Task: estimate the r²SCAN result for one additional O atom incorporated in an amorphous Ta₇₅Si₂₅ matrix (in one cell, at the most stable site, with nearby atoms Ta 2.11, Ta 2.11, Ta 2.14, Ta 2.16, Ta 2.16 Å away) (remark: a learned potential made the glass).
Answer: vibrational frequency ν_min of O (lowest of 3 modes, fixed host) 456 cm^-1, frequency of the second-lowest of the three oxygen vibrational modes with the host held fixed 514 cm^-1 and wavenumber of the highest of three localised oxygen modes in a rigid host 524 cm^-1

Q: What does rev-vdW-DF2 give for the transition state for diffusion of O into the Rh(110) surface (1.6 O atoms/nm², between its most stable site up to 2.15 Å deep and that 2.15 to 4.3 Å deep)?
A: The lower frequency of the two O modes orthogonal to the reaction coordinate in a rigid host is 432 cm^-1 and the vibrational wavenumber of O in the frozen host (upper of two modes normal to the path) is 608 cm^-1.

Task: estimate the rev-vdW-DF2 result for subsurface interstitial O under the Si-terminated tetragonal MoSi2(112) surface (1.2 O atoms/nm², most stable site 2.15 to 4.3 Å deep).
Answer: vibrational wavenumber of O in the frozen host (lowest of its three modes) 416 cm^-1, vibrational wavenumber of O in the frozen host (intermediate mode of three) 479 cm^-1 and wavenumber ν̃ of the highest of three localised oxygen vibrations in a static lattice 586 cm^-1

Q: What does r²SCAN give for one additional O atom incorporated in an amorphous Al₆₀Ti₄₀ matrix (one structural model, energetically preferred site, distances to Ti: 1.96, 1.96, 1.98, 1.99 Å) (remark: a learned potential made the glass)?
A: The vibrational frequency ν_min of O (lowest of 3 modes, fixed host) is 382 cm^-1, the frequency of the second-lowest of the three oxygen vibrational modes with the host held fixed is 432 cm^-1 and the wavenumber of the highest of three localised oxygen modes in a rigid host is 544 cm^-1.

Q: What does rev-vdW-DF2 give for interstitial O in the subsurface of Si-terminated tetragonal WSi₂(112) (4 O* per cell, areal density 4.8 nm⁻², weakest-binding one moved to its minimum-energy site 2.15–4.3 Å under the surface, other O* staying adsorbed)?
A: The vibrational wavenumber of O in the frozen host (lowest of its three modes) is 443 cm^-1, the vibrational wavenumber of O in the frozen host (intermediate mode of three) is 483 cm^-1 and the wavenumber ν̃ of the highest of three localised oxygen vibrations in a static lattice is 635 cm^-1.

Task: estimate the rev-vdW-DF2 result for the oxygen atom adsorbed on the (111) surface of copper (adsorbate density 5.9 O nm⁻² (3/cell), lowest-energy position of the weakest-bound atom, remaining adsorbates on the surface).
Answer: vibrational wavenumber of O in the frozen host (lowest of its three modes) 399 cm^-1, vibrational wavenumber of O in the frozen host (intermediate mode of three) 441 cm^-1 and wavenumber ν̃ of the highest of three localised oxygen vibrations in a static lattice 481 cm^-1

Task: estimate the r²SCAN result for an extra O atom in amorphous Ti37Al27C36 (in one cell, at the most stable site, with nearby atoms Ti 1.96, Ti 1.98, Ti 2.01, Ti 2.04 Å away) (remark: a most stable site has a host atom moved to another place, and a lower one may have been missed; a learned potential made the glass).
Answer: vibrational frequency ν_min of O (lowest of 3 modes, fixed host) 350 cm^-1, frequency of the second-lowest of the three oxygen vibrational modes with the host held fixed 448 cm^-1 and wavenumber of the highest of three localised oxygen modes in a rigid host 593 cm^-1

Q: What does rev-vdW-DF2 give for subsurface interstitial O under the Al-terminated Al3Ta(110) surface (the most weakly bound atom of an adsorbed layer of 10.0 O atoms/nm² (7 per cell), with the others left on the surface, most stable site up to 2.15 Å deep) (remark: metastable, as a structure with another adatom moved lies over 1 eV lower)?
A: The vibrational wavenumber of O in the frozen host (lowest of its three modes) is 309 cm^-1, the vibrational wavenumber of O in the frozen host (intermediate mode of three) is 382 cm^-1 and the wavenumber ν̃ of the highest of three localised oxygen vibrations in a static lattice is 538 cm^-1.

Task: estimate the rev-vdW-DF2 result for the transition state for inward diffusion of O at RhAl(110) with mixed Al/Rh termination (end states: most stable surface site and most stable subsurface site down to 2.15 Å, moving atom: the most weakly adsorbed of 4 O per cell (5.3 nm⁻²), others remain adsorbed).
Answer: lower frequency of the two O modes orthogonal to the reaction coordinate in a rigid host 367 cm^-1 and vibrational wavenumber of O in the frozen host (upper of two modes normal to the path) 497 cm^-1

Q: What does rev-vdW-DF2 give for the transition state for inward diffusion of O at NiAl(110) with mixed Al/Ni termination (the most weakly bound atom of an adsorbed layer of 10.0 O atoms/nm² (7 per cell), with the others left on the surface, between its most stable site up to 2.15 Å deep and that 2.15 to 4.3 Å deep)?
A: The lower frequency of the two O modes orthogonal to the reaction coordinate in a rigid host is 367 cm^-1 and the vibrational wavenumber of O in the frozen host (upper of two modes normal to the path) is 514 cm^-1.